| compound | symmetry | case | functional | remark | result |
|---|---|---|---|---|---|
| gas-phase dissociative ionization e⁻ + SrCp → Sr + Cp⁺ + 2 e⁻ | - | - | CCSD(T)//ωB97X-D3(BJ) | not checked against measurements | thermochemical threshold energy at 0 K 11.37 eV |
| amorphous phase of In-Ga-Zn-O with 10:1:1 cation stoichiometry | - | O atom (neighbours In at 2.22 Å (which has 4 O), In at 2.23 Å (5 O), In at 2.28 Å (5 O), In at 2.48 Å (6 O); 2.76 Å from the defect) at an O vacancy holding one H (charge 0; as H on metal; the missing O was bonded to 4 In; nearest metals In at 1.9 Å, In at 2.3 Å, Zn at 2.6 Å, In at 2.8 Å and In at 2.9 Å) | HSE06 on r2SCAN geometries | not checked against measurements; a learned potential made the glass; it may ionize in a larger cell; this form is never the stable one in HSE06 | isotropic ¹⁷O hyperfine coupling -50.3 MHz; principal ¹⁷O hyperfine value (smallest in size) -34.0 MHz; principal ¹⁷O hyperfine value (middle in size) -34.6 MHz; principal ¹⁷O hyperfine value (largest in size) -82.2 MHz |
| baddeleyite-type hafnium oxide | - | point defect Hg_Hf, net spin 1 μB at charge -1 and 0 μB at charge -2 | hybrid DFT (HSE06) | such energies were too low in their lab check | vertical emission energy if radiative (electron capture at charge -1) 3.32 eV; vertical photoionization energy (electron release from charge -2) 5.09 eV |
| gas-phase ligand-exchange TS for PtCl2(CO)2 + Zn(C2H5)2 → Pt(C2H5)Cl(CO)2 + Zn(C2H5)Cl | - | singlet path | ωB97X-D3(BJ) | - | Zn-Cl distance (forming bond) 2.52 Å; Zn-Cl Mayer bond order (forming bond) 0.31 |
| Si | Fd-3m | Te on Si's site at the Frank partial of interstitial type, Burgers vector 1/3⟨111⟩, line along ⟨110⟩, fault plane (111), core structure: 5/7 ring, with every atom fourfold, one defect per 15.4 Å of line | HSE06 on r2SCAN geometries | not checked against measurements | most stable charge state (at the core, Fermi level at mid-gap) 1 e; most stable charge state (in the bulk, Fermi level at mid-gap) 2 e; transition level above the bulk valence band (+1/0, at the core) 0.66 eV; transition level above the bulk valence band (+2/+1, in the bulk) 0.76 eV; transition level above the bulk valence band (+1/0, in the bulk) 1.03 eV |
| H interstitial in 2:1:3 (In:Ga:Zn) amorphous In-Ga-Zn oxide | - | mean over 4 sites with 1 In around the site | hybrid DFT (HSE06) | a learned potential made the glass; probably too shallow; leaves out levels buried in the valence band | filled Kohn-Sham level of H relative to the conduction band minimum (charge -1) -1.77 eV |
| β-Si3N4(0001) with 6.0 NH2 per nm² and 6.0 NH per nm², after exchanging 0.7 NH2 per nm² for F | - | 1.50 nm² cell | HSE06//r2SCAN+rVV10 | - | shift of the vacuum level from the unmodified surface (against the potential deep in the slab) 0.19 eV |
| dissociation of adsorbed CH3N(CH)CH3 into adsorbed CH3N(CH)CH2 and H on Cu(111) | - | - | optB88-vdW//rev-vdW-DF2 | not checked against measurements | reaction energy (each species adsorbed separately) 0.53 eV |
| Si dangling bond backed by two C and one N near the nitrided SiO₂/4H-SiC(112̄0) interface | - | 0.6 Å into the 4H-SiC from interface 1, total charge 0, reaction: Si• + H2O → Si-OH + H | r2SCAN+rVV10 | one path at one site in one model; an end point may not be fully relaxed; more than one step, with one saddle converged; not checked against measurements | energy of the transition state relative to the neutral dangling bond alone and H2O in the gas 0.64 eV |
| adsorbate-free Mo (110) facet | - | F atom (bonded to N; one of 3 alike) of intact adsorbed NF3, coverage 0.89 per nm² | PBEsol ΔSCF on r2SCAN+rVV10 geometries | not checked against measurements; at best metastable, as a reacted form is lower | core-level F 1s binding-energy shift (relative to F bonded to N in gaseous NF3, after adding the adsorbate-free surface's work function) -4.04 eV |
| α-alumina | R-3c | point defect V_Al, charge +3, spin 2, about C1 symmetry, nucleus: O with 3 Al at 1.88 to 1.96 Å, with the most spin, mean of 3 alike | hybrid DFT (HSE06) | a lower, rearranged state exists; the state is in doubt; the ground state is unsure | isotropic ¹⁷O hyperfine coupling a -13.4 MHz; axial ¹⁷O hyperfine coupling b (A∥ = a + 2b) -30.4 MHz; quadrupole coupling eQVzz/h of ¹⁷O -13.0 MHz; field-gradient asymmetry η 0.19; net spin on the atom (in its Voronoi cell) 0.799 electrons; net s spin on the atom (in its PAW sphere) 0.013 electrons |
| amorphous phase of In-Ga-Zn-O with 2:1:1 cation stoichiometry | - | Zn atom (bonded to 4 O; 3.01 Å from the defect) at interstitial H (charge +1; as a hydroxyl; nearest metals Zn at 2.6 Å, In at 2.6 Å, In at 2.6 Å, Zn at 3.0 Å and Ga at 3.0 Å) | LAK on r2SCAN geometries | such values missed their lab check; a learned potential made the glass | quadrupole coupling C_Q of ⁶⁷Zn -25.1 MHz |